Calculated properties

PBEsol gives ordered PdSb$_{0.25}$As$_{0.75}$ [P$\bar{6}$m2] a formation energy per atom of -0.3 eV atom⁻¹.

HSE06+D3 gives WMo$_2$Se$_2$S$_4$ [R3m] a formation energy per atom of -0.8 eV atom⁻¹.

r2SCAN+rVV10 gives rhombohedral PbZrO$_3$ [R3c] a formation energy per atom of -2.8 eV atom⁻¹.

r2SCAN+rVV10 gives CuAlTe2 [I-42d] a formation energy per atom of -0.4 eV atom⁻¹.

r2SCAN predicts that wurtzite-derived Zn$_3$MoN$_4$ has a formation energy per atom of -0.4 eV atom⁻¹.

r2SCAN gives SrB$_2$O$_4$ [Pbcn] a formation energy per atom of -2.9 eV atom⁻¹.

r2SCAN gives Ga$_2$GeO$_5$ [Pnnm] a formation energy per atom of -2.0 eV atom⁻¹.

r2SCANh gives Ga$_2$Se$_5$ [Pnnm] a formation energy per atom of -0.5 eV atom⁻¹.